LAK ΔSCF on r2SCAN geometries predicts that an O atom (neighbours Ga at 1.87 Å (which has 4 O), Ga at 1.94 Å (5 O), In at 2.29 Å (6 O)) in amorphous In-Ga-Zn-O (In:Ga:Zn = 2:3:1) (defect-free, melt-quenched sample 5) (remark: not checked against measurements; a learned potential made the glass) has an O 1s chemical shift in binding energy, referenced to the average of all O sites in the defect-free film of -0.19 eV.

LAK ΔSCF on r2SCAN geometries gives an O atom (neighbours Zn at 1.88 Å (which has 3 O), Zn at 1.98 Å (4 O), Zn at 2.07 Å (4 O), In at 2.17 Å (6 O); 3.48 Å from the defect) at an O vacancy with one H 4.3 Å away (charge -1; as H on metal; the missing O was bonded to 2 In and 2 Zn; the metals nearest to the vacant site are In at 1.7 Å, Zn at 1.9 Å, Zn at 2.0 Å, Zn at 2.6 Å and Zn at 3.3 Å) in amorphous In-Ga-Zn-O (In:Ga:Zn = 1:1:2) (remark: not checked against measurements; a learned potential made the glass; it may ionize in a larger cell; metals trap two of the electrons, and in HSE06 such forms are almost never as stable as charge +1; includes a lasting rearrangement of the glass; without the cell's charged background, about 0.2 eV higher per unit of positive charge) an O 1s chemical shift in binding energy, referenced to the average of all O sites in the defect-free film of 0.16 eV.

LAK ΔSCF on r2SCAN geometries gives an O atom (neighbours Ga at 1.93 Å (which has 5 O), Ga at 1.96 Å (4 O), In at 2.10 Å (6 O), In at 2.28 Å (6 O); 3.58 Å from the defect) at an O vacancy (charge +2; the missing O was bonded to 3 Ga; nearest metals Ga at 1.6 Å, Ga at 2.4 Å, Ga at 3.1 Å, In at 3.3 Å and Ga at 3.6 Å) in amorphous In-Ga-O with In:Ga = 1:5 (remark: not checked against measurements; a learned potential made the glass; includes a lasting rearrangement of the glass; without the cell's charged background, about 0.2 eV higher per unit of positive charge) an O 1s chemical shift in binding energy, referenced to the average of all O sites in the defect-free film of 0.18 eV.

HSE06 ΔSCF on r2SCAN geometries predicts that the (Ga_Mg + F_O) complex in MgO in Fm-3m (charge 0, atom: O with 1 Ga at 2.10 Å and 5 Mg at 2.11 to 2.14 Å, 2.1 Å from the defect) (remark: such values missed their lab check) has an O 1s core-level shift relative to the perfect crystal of 0.00 eV.

HSE06 ΔSCF predicts that an O atom (bonded to 1 Zn at 1.99 Å and 3 In at 2.13 to 2.40 Å; 4.7 Å from the defect's centre; 4.4 Å into the amorphous InGaZn4O7 from the interface) at an O vacancy with added NH (charge 0; 1.2 Å into the amorphous InGaZn4O7 from the interface) in a stack of a-HfO2 on a-InGaZn4O7 (remark: atoms' shifts narrowly missed their lab check; one small model of the interface) has a ΔE_B(O 1s) referenced to the average line position inside the a-InGaZn4O7 layer without the defect of -0.06 eV.

PBEsol ΔSCF on HSE06 geometries predicts that an O atom (bonded to 3 Zr at 2.09 to 2.21 Å; 2.5 Å from the defect's centre; 2.7 Å into the amorphous ZrO2 from the interface) at an O vacancy (charge -2; 4.2 Å into the amorphous ZrO2 from the interface) in a stack of a-ZrO2 on a-Al2O3 (remark: atoms' shifts narrowly missed their lab check; one small model of the interface) has a ΔE_B(O 1s) referenced to the average line position inside the a-ZrO2 layer without the defect of -0.52 eV, an O 1s binding energy shift due to initial-state effects, relative to the line averaged over the interior of the amorphous ZrO2 before the defect is introduced of -0.38 eV and a final-state relaxation component of the oxygen 1s photoemission shift from the average line inside the amorphous ZrO2 before the defect is introduced of -0.14 eV.

PBEsol ΔSCF on r2SCAN+rVV10 geometries predicts that a surface O atom (bonded to H and 3 La, and to Zr of the adsorbate; donating an H bond to N; 0.1 Å below the adsorbate-free surface's top heavy atom) beside the adsorbed product of the step O-H* + Zr(NMe2)4 → O-Zr(NMe2)3* + HNMe2 on hydroxylated hexagonal La2O3(0001), with 10.0 OH per nm² (coverage 0.83 per nm²) (remark: its lab check passed, but had no case like this; one of several forms of this termination; the surface is metastable, as it has a lower form; the substrate's O line converged slowly; the product may have lower forms; a little less sure, as it converged slowly) has an oxygen 1s core-electron binding energy shift (ΔCEBE) from the same level in the substrate of 1.79 eV.

PBEsol ΔSCF on r2SCAN geometries gives the (Mo_In + C_O) complex in cubic In2O3 (charge +1, on the In site with 6 O at 2.13 to 2.23 Å, atom: O with 1 Mo at 1.95 Å and 3 In at 2.26 to 2.38 Å, 2.0 Å from the defect) (remark: such values missed their lab check) an O 1s core-level shift relative to the perfect crystal of 0.74 eV.